Simulation summary

With HSE06, we obtain for the La–W complex (La_Hf–W_Hf) in ordered Hf0.5Zr0.5O2 [Pc] (polar orthorhombic phase, Hf and Zr in alternate (001) planes, charge -1, spin 1, about C1 symmetry, nucleus: W with 7 O at 2.02 to 2.19 Å, part of the defect and with the most spin) (remark: transition-metal guests' couplings missed their lab check; much of the isotropic part may be the PAW potential's error; the PAW potential made test molecules' isotropic parts too large; the orbital term is left out, and may be large; the isotropic part lacks core polarization; in a test radical the isotropic part was over 25% off the all-electron value) an isotropic component of the ¹⁸³W hyperfine interaction of -183 MHz.

Calculations on the reaction N2H4* → 2 NH2* on Mo(321) precovered with 2.4 (Cp) per nm² (1.67 nm² cell) with harmonic transition-state theory on RPBE//rev-vdW-DF2 (remark: the layer rearranges into a lower form than its reference; the layer has a lower arrangement that the search missed) yield a log10 of the reverse rate coefficient in s⁻¹ per surface site at 300 °C, for unit coverages of the reacting species of -19.5.